Q: What does r2SCAN give for a neutral vacant Ge site (VGe) (site 4 of 4) in Sn₃Si₅C₄Ge₄ (space group P3m1) (48 atoms per supercell, pure elements as reference) (remark: doubtful: the cells may differ in a second way, such as a distortion that only some of them made, so their differences needn't come from the stated change)?
A: The formation energy is -1.8 eV.

Q: What does LDA give for a neutral Ir vacancy in IrO2 (space group P42/mnm) (24-atom cell, Ir-rich) (remark: doubtful: it includes the strain energy of another functional's geometry)?
A: The formation energy is 3.8 eV.

Q: What does PBEsol give for a neutral Fe-on-Co antisite (FeCo) in B2 FeCo (space group Pm3̄m) (supercell of 32 atoms, under cobalt-rich conditions)?
A: The formation energy is 0.0 eV.

Q: What does LDA give for a neutral Ga-on-As antisite (GaAs) in GaAs (supercell of 32 atoms, under gallium-rich conditions) (remark: doubtful: it includes the strain energy of another functional's geometry)?
A: The formation energy is 1.4 eV.

Q: What does revPBE give for a neutral K vacancy in KBBF (KBe2BO3F2) (space group R32) (36-atom cell, from the pure elements) (remark: doubtful: it includes the strain energy of another functional's geometry)?
A: The formation energy is 6.1 eV.

Task: estimate the PET-OMat-S (machine-learned potential) result for a neutral vacant Fe site (VFe) in awaruite (FeNi₃) (supercell of 32 atoms, under iron-rich conditions).
Answer: formation energy 1.7 eV

Task: estimate the LDA result for a neutral vacant O site (VO) in Si₂COS (space group Cc) (30 atoms per supercell, pure elements as reference) (remark: doubtful: it includes the strain energy of another functional's geometry).
Answer: formation energy 5.4 eV

Task: estimate the PBEsol result for a neutral vacant P site (VP) (site 3 of 4) in Al₂Ga₃InP₆ (space group Pmm2) (24 atoms per supercell, pure elements as reference).
Answer: formation energy 3.5 eV

Q: What does LDA give for a neutral O vacancy (site 2 of 2) in NiPO3 (space group C2/m) (30-atom cell, from the pure elements) (remark: not the ground state; doubtful: it includes the strain energy of another functional's geometry)?
A: The formation energy is 2.3 eV.

Q: What does PBE give for neutral interstitial Sc (Scᵢ) in Sc₂O₃ (space group R3̄c) (supercell of 40 atoms, under oxygen-rich conditions) (remark: doubtful: it includes the strain energy of another functional's geometry)?
A: The formation energy is 11.8 eV.

Q: What does PBEsol give for a neutral Li interstitial defect (Liᵢ) in ZnMg₅O₆ (space group Cm) (36 atoms per supercell, pure elements as reference)?
A: The formation energy is 1.6 eV.

Task: estimate the RPBE result for a neutral vacant Zn site (VZn) in ZnCd₃Te₄ (space group P3m1) (32 atoms per supercell, pure elements as reference) (remark: doubtful: it includes the strain energy of another functional's geometry).
Answer: formation energy 2.2 eV

Task: estimate the PBEsol result for a neutral H interstitial defect (Hᵢ) in Pb₂SSe (space group R3̄m) (28-atom supercell under +1.5% (0001) biaxial strain ({111} of the parent cubic lattice), pure-element chemical potentials) (remark: doubtful).
Answer: formation energy 0.5 eV

Q: What does rev-vdW-DF2 give for a neutral W vacancy (next to 6 S) in W2S3Se (space group P3m1) (24-atom cell, from the pure elements) (remark: doubtful: it includes the strain energy of another functional's geometry)?
A: The formation energy is 6.1 eV.

Q: What does r²SCAN+D4 give for neutral interstitial Cd (Cdᵢ) in ZnCdMgTe₃ (space group P3m1) (24 atoms per supercell, pure elements as reference)?
A: The formation energy is 2.3 eV.

Q: What does PET-OMat-S (machine-learned potential) give for a neutral vacant Al site (VAl) (site 5 of 5) in Al₉NbTi₂ (space group C2/m) (36 atoms per supercell, pure elements as reference)?
A: The formation energy is 2.2 eV.

Q: What does LDA give for a neutral Br-on-I antisite (BrI) in KRbBrI (space group R3m) (28 atoms per supercell, pure elements as reference)?
A: The formation energy is -0.4 eV.

Q: What does PBEsol give for a neutral Co-on-Nb antisite (CoNb) in Co₄NbTi (space group F4̄3m) (24 atoms per supercell, pure elements as reference)?
A: The formation energy is 1.0 eV.

Q: What does PET-OMat-S (machine-learned potential) give for a neutral Al-on-As antisite (AlAs) in Al₂AsP (space group P4̄m2) (32 atoms per supercell, pure elements as reference)?
A: The formation energy is 3.6 eV.

Task: estimate the SevenNet-0 (machine-learned potential) result for a neutral Hf vacancy in HfZr2TiSi4 (space group Pm) (32-atom cell, from the pure elements).
Answer: formation energy 3.0 eV

Task: estimate the SevenNet-0 (machine-learned potential) result for a neutral C interstitial defect (Cᵢ) in CuAl₂ (space group P3̄m1) (supercell of 27 atoms, under copper-rich conditions).
Answer: formation energy 1.0 eV

Q: What does MACE-MPA-0 (machine-learned potential) give for a neutral vacant N site (VN) in Si₂N₂O (space group Cmc2₁) (30 atoms per supercell, pure elements as reference)?
A: The formation energy is 4.8 eV.

Q: What does r2SCAN give for a neutral vacant Al site (VAl) (site 2 of 3) in Al₃In₃As₂Sb₄ (space group P3m1) (48 atoms per supercell, pure elements as reference)?
A: The formation energy is 3.0 eV.

Task: estimate the PBE result for a neutral C-on-Si antisite (CSi) (next to 4 Ge) in Si₂CGe (space group P3m1) (32 atoms per supercell, pure elements as reference).
Answer: formation energy 0.5 eV

Task: estimate the PET-OMat-S+D3(BJ) (machine-learned potential) result for a neutral Ga-on-Sb antisite in GaAl2AsSb2 (space group Cm) (30-atom cell, from the pure elements).
Answer: formation energy 1.7 eV

Q: What does SevenNet-l3i5 (machine-learned potential) give for a neutral vacant Ga site (VGa) (site 4 of 5) in Al₃Ga₅As₈ (space group P3m1) (48 atoms per supercell, pure elements as reference)?
A: The formation energy is 2.3 eV.

Q: What does r²SCAN+rVV10 give for a neutral Se vacancy (site 2 of 2) in gamma-InSe (space group R3m) (28-atom cell, In-rich) (remark: doubtful: it includes the strain energy of another functional's geometry)?
A: The formation energy is 1.3 eV.

Task: estimate the SevenNet-l3i5 (machine-learned potential) result for neutral interstitial Mo (Moᵢ) in 3R-MoSe₂ (space group R3m) (supercell of 36 atoms, under selenium-rich conditions) (remark: doubtful: it includes the strain energy of another functional's geometry).
Answer: formation energy 4.6 eV

Task: estimate the PBEsol result for a neutral O interstitial defect (Oᵢ) in MoTi₂Si₆ (space group C222) (36 atoms per supercell, pure elements as reference).
Answer: formation energy -0.4 eV

Q: What does PBE+D3 give for a neutral vacant Ge site (VGe) in Ge₃N₄ (space group I4̄3d) (supercell of 28 atoms, under nitrogen-rich conditions) (remark: doubtful: it includes the strain energy of another functional's geometry)?
A: The formation energy is 6.7 eV.

Q: What does LDA give for a neutral Si-on-Ge antisite in Sn2GeSi (space group P-4m2) (32-atom cell, from the pure elements) (remark: doubtful: it includes the strain energy of another functional's geometry)?
A: The formation energy is 0.3 eV.

Task: estimate the r2SCAN result for a neutral vacant As site (VAs) (site 1 of 4) in GaAlAs₂ (space group Cm) (36 atoms per supercell, pure elements as reference) (remark: doubtful: it includes the strain energy of another functional's geometry).
Answer: formation energy 3.9 eV